DFT results

rutile-type ZrO2 by PBEsol → lattice constant a 4.854 Å, lattice constant c 3.243 Å, density 5.356 g/cm³, mean distance to the nearest neighbour 2.098 Å, shortest distance from Zr to its first shell of neighbours 2.098 Å, longest distance from Zr to its first shell of neighbours 2.100 Å [lab value: ZrO2 (phase not stated): density = 5.68 g/cm³ (powder, 298 K)]